Simulation summary

LDA gives Ag substituting for Zn (site 1 of 3) in Mg2Zn5O7 (space group C2/m) (1 in 15) a total magnetization of the cell of 0.999 μ_B and a largest on-site spin moment of 0.348 μ_B.